Computed values

## methyl-terminated OSG (SiCOH) with Me/Si ≈ 0.33 (Si<sub>30</sub>C<sub>10</sub>O<sub>55</sub>H<sub>30</sub> cell), reaction Si-O + H2O → Si-OH + H-O of one molecule with one Si-O bond, attack on the Si of an SiO4 unit at one 1.62 Å bond chosen for a low saddle point, leaving O shared by 2 Si with a bridging angle of 122°
PBE0-D3(BJ) on r2SCAN+rVV10 geometries results
remark: the same calculation in r2SCAN+rVV10 missed its lab check on reaction energies; the glass is a bond-switching model
net reaction energy E<sub>rxn</sub> (reference: molecule in vacuum and empty glass matrix, negative values favorable): -0.25 eV

## the gas-phase dissociative ionization e⁻ + NHtBu → tBu⁺ + NH + 2 e⁻, parent molecule: tert-butylaminyl radical
ωB97M-V//ωB97X-D3(BJ) results
remark: not checked against measurements
thermochemical threshold at 0 K: 9.91 eV

## bare Cu(111) surface, reaction [C6H6N]* + HfCp(NMe2)3 → NMe2* + [C6H6N]Hf(C5H5)(NMe2)2 (HfCp(NMe2)3 = (cyclopentadienyl)tris(dimethylamido)hafnium) at a full inhibitor layer of aniline (bound by aniline → C6H6N* + ½ H2; 5.4 per nm²), less one molecule per cell,, 1.48 nm² supercell
r2SCAN+rVV10 results
remark: not checked against measurements; a surface atom is drawn up, over an unknown barrier
final-state energy with products adsorbed, relative to reactants at infinite separation: 0.67 eV
reaction energy from the separated reactants to the separated products: 1.48 eV

## amorphous InGaZnO4 (cooled at 270 K/ps), O atom (bonded to 1 In and 3 Zn; 3.89 Å from the defect) at an O vacancy holding one H (charge +1; as H on metal; the missing O was bonded to 1 In, 1 Ga and 1 Zn; nearest metals Ga at 2.0 Å, In at 2.1 Å, Zn at 2.7 Å, In at 3.1 Å and Ga at 3.4 Å)
r2SCAN results
remark: such values missed their lab check; a learned potential made the glass
oxygen-17 quadrupolar coupling C_Q: -1.93 MHz
quadrupolar asymmetry parameter η<sub>Q</sub>: 0.22

## gas-phase dissociation Cu(nacnac)(NH3) → Cu(NH3) + nacnac, nacnac: N,N'-dimethyl-2,4-pentanediiminato
r2SCAN-D4//ωB97X-D3(BJ) results
remark: not checked against measurements
bond dissociation energy at 0 K: 3.76 eV

## a-HfO<sub>2</sub> (6.7 OH/nm²), reaction O-H* + Hf(MeCp)2Me(OMe) → O-Hf(MeCp)2(OMe)* + CH4 (Hf(MeCp)2Me(OMe) = methoxo(methyl)bis(methylcyclopentadienyl)hafnium), 1.19 nm² supercell
optB88-vdW//r2SCAN+rVV10 results
remark: r2SCAN+rVV10 missed its lab check on barriers; a lower path may exist; one patch of a glass that a learned potential made
activation energy from the adsorbed state: 1.06 eV
apparent barrier (transition state vs. separated reactants): -0.65 eV

## GaEt3 adsorbed on Si(111), with one H on each top Si atom, coverage 0.87 per nm², intact
ωB97M-V//r2SCAN+rVV10 results
remark: not checked against measurements
E<sub>ads</sub> (negative for stable adsorption): -0.64 eV

## aqueous reaction of H<sub>3</sub>PO<sub>4</sub> with the In-silicate model cluster [In(OH)<sub>3</sub>-OSi(OH)<sub>3</sub>]⁻ to break the In-O bond, 3 extra explicit H2O, [etchant] = 1 M, incoming ligand coordinates to the metal first
ωB97M-V/SMD//B3LYP-D4 results
remark: this method missed its lab check; the change with temperature is unreliable; the metal has fewer neighbors than in many solids, so may react far more easily than its film; the metal may hold too few waters; ωB97M-V's barriers on metals are below measured ones; forms with a further bridge, which can be much lower, were left out
maximum Gibbs energy rise from the reactants or any on- or off-path minimum to a later transition state at 80 °C: 39.7 kJ mol⁻¹
base-10 logarithm of the per-bond Eyring rate in s⁻¹ at 80 °C and an etchant concentration of 1 mol L⁻¹: 7.0
maximum Gibbs energy rise from the reactants or any on- or off-path minimum to a later transition state at 160 °C: 40.9 kJ mol⁻¹
base-10 logarithm of the per-bond Eyring rate in s⁻¹ at 160 °C and an etchant concentration of 1 mol L⁻¹: 8.0

## vacancy-compensated Y-doped Hf<sub>0.25</sub>Zr<sub>0.75</sub>O<sub>2</sub> (monoclinic, P21/c) with 12.5% Y on cation sites and 3.12% vacancies on O sites, fully relaxed, single Zr<sub>21</sub>Hf<sub>7</sub>Y<sub>4</sub>O<sub>62</sub> SQS
r2SCAN results
orientationally averaged static dielectric constant, clamped cell: 19.1
ε<sub>min</sub>^S (static, smallest principal value): 16.5
intermediate principal static dielectric constant at constant strain: 19.6
largest principal static dielectric constant at fixed strain: 21.2

## a-TiO<sub>2</sub> (4.1 OH/nm²), reaction Hf(OtBu)4 → Hf(OtBu)3* + OtBu* (Hf(OtBu)4 = tetrakis(tert-butoxo)hafnium), 1.46 nm² supercell
HSE06-D3(BJ)//r2SCAN+rVV10 results
remark: not checked against measurements; one patch of a glass that a learned potential made; the product is barely a minimum
final-state energy with products adsorbed, relative to reactants at infinite separation: -2.36 eV

## gas-phase reaction VCl3(NiPr2) → VCl3 + NiPr2
a collision-limit estimate on ωB97M(2)//PBE0-D3(BJ) results
remark: not checked against measurements
log10 of the upper limit to the high-pressure-limit rate constant (s⁻¹) at 200 °C: -13.5
log10 of the upper limit to the high-pressure-limit rate constant (s⁻¹) at 300 °C: -7.6
log10 of the upper limit to the high-pressure-limit rate constant (s⁻¹) at 400 °C: -3.5

## the gas-phase silylation TiBr4 + Si2Cl6 → Ti(SiCl3)Br3 + SiBrCl3
transition-state theory with Eckart tunneling on ωB97M-V//ωB97X-D3(BJ) results
remark: not checked against measurements
log10(k<sub>∞</sub>/cm³ molecule⁻¹ s⁻¹) at 100 °C: -47.4
log10(k<sub>∞</sub>/cm³ molecule⁻¹ s⁻¹) at 200 °C: -40.7
log10(k<sub>∞</sub>/cm³ molecule⁻¹ s⁻¹) at 300 °C: -36.2
log10(k<sub>∞</sub>/cm³ molecule⁻¹ s⁻¹) at 400 °C: -33.1

## single gas-phase pair of neutral B and N atoms, lowest-energy state found, classical scattering from the repulsive branch, as a function of c.m. collision energy
scalar-relativistic r2SCAN results
remark: not checked against measurements
diffusion cross-section Q⁽¹⁾ at E = 100 eV: 1.12 Å²
diffusion cross-section Q⁽¹⁾ at E = 300 eV: 0.501 Å²
diffusion cross-section Q⁽¹⁾ at E = 1000 eV: 0.174 Å²
diffusion cross-section Q⁽¹⁾ at E = 3000 eV: 0.0550 Å²

## amorphous In-Ga-Zn oxide (In:Ga:Zn = 1:2:1), O atom (bonded to 2 In and 2 Ga; 2.92 Å from the defect) at an O vacancy holding one H (charge -1; as H on metal; the missing O was bonded to 3 Ga; nearest metals Ga at 1.4 Å, Zn at 2.0 Å, Ga at 2.3 Å, Zn at 3.0 Å and Ga at 3.2 Å)
LAK on r2SCAN geometries results
remark: such values missed their lab check; a learned potential made the glass; metals trap two of the electrons, and in HSE06 such forms are almost never as stable as charge +1
oxygen-17 quadrupolar coupling C_Q: 2.17 MHz

## the gas-phase reaction InBr3(NH2Me) → InBr3 + MeNH2
PBE0-D3(BJ) results
length of the In-N bond to the dissociating ligand before dissociation: 2.282 Å
Wiberg-Mayer bond order to the leaving group (total): 0.39
inverse compliance constant of the breaking bond: 103 N/m
Q<sub>Bader</sub>(L), L = leaving ligand, reactant geometry: 0.15 e
vertical bond dissociation energy, electronic energy only: 149 kJ mol⁻¹

## amorphous InGaZnO_x (In/Ga/Zn molar ratio 2/1/3), In atom (bonded to 5 O at 2.03 to 2.36 Å), pristine structure from quench run 2
r2SCAN results
remark: such values missed their lab check, which had only other elements; a learned potential made the glass
QCC C_Q for In-115: -202 MHz
quadrupolar asymmetry parameter η<sub>Q</sub>: 0.69

## reaction SiFI(g) + e⁻ → SiI⁺(g) + F(g) + 2e⁻
PBE0-D3(BJ)//ωB97X-D3(BJ) results
remark: not checked against measurements
thermochemical threshold at 0 K: 13.26 eV

## an O vacancy holding one H in amorphous Ga-Zn oxide (Ga:Zn = 1:2), mean over 4 sites with 2 Ga + 1 Zn around the site
HSE06 results
remark: a learned potential made the glass; not checked against measurements
minimum one-step migration barrier of H from a metal cation to a lattice oxygen, giving OH, in the +1 charge state: 1.41 eV
lowest single-jump barrier, M–H → M′–H, charge +1: 1.62 eV

## thermal ALD recipe for Mo on Mo(321) that pulses MoCp(CO)2(NO), O<sub>2</sub> and H<sub>2</sub> in that order, doses: 10 Pa for 2 s then 100 Pa for 10 s then 100 Pa for 10 s, with 5 s purges
a mean-field microkinetic model on rev-vdW-DF2 (worse than guessing on published processes) results
remark: this model missed its lab check; every site acts as a step edge in the model; the model has no sink for the precursor's carbon, so any that stays limits growth; no sign that the precursor is stable; saturation is unsure, as dense layers rebuild the surface; the precursor may go on decomposing, so the real window may end far lower; the film may be impure
maximum ALD window temperature in a 50–400 °C scan: 400 °C

## beta-Ga<sub>2</sub>O<sub>3</sub>, nitrogen-gallium pair (N<sub>O</sub>–Ga<sub>i</sub>), charge +2, on the Ga site with 4 O at 1.84 to 1.87 Å and the O site with 3 Ga at 1.84 to 1.94 Å, atom: Ga with 1 N at 1.81 Å, 3 O at 1.85 to 1.90 Å and 1 Ga at 2.53 Å, part of the defect
r2SCAN ΔSCF results
remark: such values missed their lab check, which had only other elements
Ga 2p BE shift referenced to the mean over Ga sites in the pristine host: 0.93 eV
Ga 2p BE shift due to initial-state effects, relative to the pristine bulk value averaged over Ga sites: 1.26 eV
screening contribution to the Ga 2p binding-energy shift vs. the gallium site average in the pristine crystal: -0.33 eV

## amorphous indium-gallium oxide (3:1 In:Ga), O atom (bonded to 3 In and 1 Ga at 1.88 to 2.25 Å), pristine structure from quench run 3
LAK on r2SCAN geometries results
remark: such values missed their lab check; a learned potential made the glass
oxygen-17 quadrupolar coupling C_Q: 1.30 MHz

## C1 Si1 in No. 216, intrinsic stacking fault (ISF) on (111), ε<sub>zz</sub> = +3% (z ∥ plane normal), enthalpy at the corresponding fixed σ<sub>zz</sub>, repeat distance 52 Å
HSE06 on r2SCAN geometries results
remark: not checked against measurements; a shift away from the gap comes only from the repetition; not converged with the faults' spacing
calculated bandgap narrowing: 0.016 eV
valence band maximum relative to that of the perfect crystal: 0.050 eV
conduction band minimum relative to that of the pristine bulk: 0.034 eV

## a-SiO<sub>2</sub> (4.1 OH/nm²), reaction O-H* + AlCl3 → O-AlCl2* + HCl at a full inhibitor layer of (dimethylamino)trimethylsilane (bound by SiMe3(NMe2) + H* → SiC3H9* + C2H7N; 2.8 per nm²), less one molecule per cell,, lateral cell area 1.45 nm², under 10 Pa of gas
transition-state theory on optB88-vdW//r2SCAN+rVV10 results
remark: not checked against measurements; one patch of a glass that a learned potential made; the slab has a lower form; with estimated vibrations
log10 of the net rate per site in s⁻¹ at 150 °C, ignoring competing reactions: 4.3
log10 of the net rate per site in s⁻¹ at 250 °C, ignoring competing reactions: 4.3
log10 of the net rate per site in s⁻¹ at 350 °C, ignoring competing reactions: 4.3

## amorphous InGaZnO_x (In/Ga/Zn molar ratio 4/2/3), random O atom, defect-free
r2SCAN with half a core hole results
remark: such values missed their lab check; a learned potential made the glass
site-to-site scatter of the normalized first moment of the O K-edge absorption spectrum (1σ, 32 sites): 0.33 eV
normalized first moment of the O K-edge absorption spectrum over 528–548 eV (1 eV broadening, calibrated to the measured ZnO peak, 3-site average for O bound to 2 In, 1 Ga and 1 Zn): 538.82 eV
O K-edge XAS centroid (528–548 eV, 1 eV broadening, calibrated to the measured ZnO peak), averaged over the 3 sites bonded to 2 In and 1 Zn: 538.52 eV
O K-edge XAS centroid (528–548 eV, 1 eV broadening, calibrated to the measured ZnO peak), averaged over the 3 sites bonded to 3 In and 1 Zn: 538.53 eV
O K-edge XAS centroid (528–548 eV, 1 eV broadening, calibrated to the measured ZnO peak), averaged over the 4 sites bonded to 1 In and 2 Ga: 538.98 eV
normalized first moment of the O K-edge absorption spectrum over 528–548 eV (1 eV broadening, calibrated to the measured ZnO peak, 6-site average for O bound to 1 In, 1 Ga and 1 Zn): 538.80 eV